Calculated properties

With HSE06, we obtain for Mg3BeO4 [Cmc21] a net spin moment of 0.00 μB per atom.
Calculations on PdScTe3 [Cmcm] with r²SCAN+rVV10 yield an atomic volume of 28.7 A^3/atom.
With r²SCAN+U, we obtain for Co2VO5 [Pnnm] (remark: not an altermagnet) a current spin polarization P (maximized over direction) of 0.00 %, a largest altermagnetic band splitting of 0.00 eV and an average AM spin splitting of 0.000 eV.
With r²SCAN+rVV10, we obtain for CuNiCoSnS4 [P21/c] an atomic volume of 18.9 A^3/atom.
With r²SCAN+U, we obtain for BiMoO4 [Pna21] a maximum local magnetic moment of 0.50 μB, a saturation magnetization of 0.00 T and an energetic preference for ferromagnetism over the lowest-lying alternative ordering of -1 meV per magnetic atom.
Calculations on SnIrTeSe6 [P312] with r²SCAN+rVV10 yield an atomic volume of 24.8 A^3/atom.
Calculations on RuCu [P2/m] with r2SCAN yield a ΔH_f of 0.03 eV/atom.
Calculations on CsCl-type TiZn with r2SCAN yield an incompressibility of 126 GPa.
With r²SCAN+rVV10, we obtain for HfTiMnNiSi2 [P21/m] a ΔH_f of -0.80 eV/atom.
Calculations on Nb6Si5 [Ibam] (spin polarisation off) with r2SCAN yield a calculated density of 6.71 g/cm^3, a cohesive energy of 6.26 eV/atom and a density of states at the Fermi energy of 0.506 per eV per atom.
Calculations on a (110) slab of YTh2MnC3 [P4/mmm] with r2SCAN yield an E_surf of 0.94 J/m^2.
Calculations on Ba2ZnAs2 [Ibam] with the RPA on formation and cohesion (on r²SCAN's orbitals) yield a RPA cohesive energy of 3.20 eV/atom.
With r2SCAN, we obtain for MnInSi [P21] a ΔH_f of -0.07 eV/atom.
Calculations on β-Fe2O(PO4) with r²SCAN+U yield a calculated density of 4.11 g/cm^3 and a ΔE vs. competing phases of 3 meV per atom. In the lab, Fe2O(PO4) (α, Pnma) shows a density of 4.039 g/cm³ (single crystal).
Calculations on Cu8Al2O7 [R-3m] (spin polarisation off) with r2SCAN yield a ΔH_f of -1.26 eV/atom.
Calculations on FePd2Al3 [P-3m1] with LDA yield an atomic volume of 12.8 A^3/atom.